First-principles data

orthorhombic HgCd2Se2S [Cmc21, #36]; G0W0 from r2SCAN (with r2SCAN's spin-orbit coupling added); minimum vertical band gap from one-shot GW with spin-orbit coupling 1.21 eV; calculated Eg,dir − Eg (G0W0+SOC) 0.00 eV
orthorhombic SrV2O5 [Pmmn, #59]; HSE06 hybrid DFT; calculated band gap Eg 3.34 eV
orthorhombic HfTi2N3 [Cmcm, #63]; r2SCAN meta-GGA; heat of formation -1.90 eV/atom
rocksalt PaAs; DFT (PBEsol); net spin moment 0.00 Bohr magnetons per atom
cubic lanthanum scandium gallium garnet [Ia-3d, #230]; r2SCAN meta-GGA; bulk elastic modulus 152 GPa
monoclinic BaRu2Al5 [C2/m, #12]; r2SCANh; mass density 4.70 g/cm^3; decomposition energy (negative if stable) 188 meV atom⁻¹
tetragonal Ta2IrAl3 [P4/mmm, #123]; r2SCAN meta-GGA; Fermi velocity (RMS average) 6.19 10⁵ m/s; a-axis plasma frequency 4.17 eV; ωp (E ∥ b) 4.17 eV; ωp,c 4.82 eV
Zn3In3As4Te2 [P-4m2]; r2SCAN+rVV10; heat of formation -0.35 eV/atom
CsMgHfF7 [Cmcm]; r2SCAN+rVV10; calculated direct band gap 7.44 eV
monoclinic GeSi4C5 [P21, #4], (1 0 -2)-oriented surface; r2SCAN meta-GGA; specific surface energy 2.65 J/m²
monoclinic Ag2Hg2InV3O12 [Cc, #9]; G0W0 with the Bethe-Salpeter equation (from r2SCAN); lowest zero-momentum exciton energy EX (G0W0/BSE) 2.68 eV
rhombohedral ScHfCuAl3 [R3m, #160]; r2SCAN meta-GGA; rigidity modulus 84 GPa; elastic modulus 202 GPa
orthorhombic CaZr2O5 [Cmcm, #63]; HSE06 hybrid DFT; calculated band gap Eg 6.02 eV
hexagonal NaNbS2 [P63/mmc, #194]; r2SCAN meta-GGA; rigidity modulus 54 GPa; elastic modulus 133 GPa
monoclinic Cu3Sc2AlO6 [C2/m, #12]; r2SCAN meta-GGA; net spin moment 0.00 Bohr magnetons per atom
tetragonal FeAlN2 [I-42d, #122]; r2SCAN meta-GGA; heat of formation -0.83 eV/atom